Simulation summary

r2SCAN+rVV10 gives the reaction Si2H5* → SiH2* + SiH3* (decomposition of an adsorbed fragment; the group's SiH3 moves to a surface Si atom that is three or more bonds from its site, and its Si atom bonds to a surface Si atom that is two bonds from its site) at the two atoms of one dimer (Si-Si2H5 and Si-H) on (001)-(2×1) surface of Si, clean away from the reaction site (2.36 nm² cell) (remark: other bonds change too) a Si-Si distance at the transition state (a bond that the reaction forms, shorter of two) of 2.52 Å, a Si-Si distance at the transition state (a bond that the reaction forms, longer of two) of 2.58 Å, a transition-state interatomic distance of the Si–Si bond broken in the reaction of 3.06 Å and a lower bound on the imaginary frequency of the transition state of 141 cm^-1.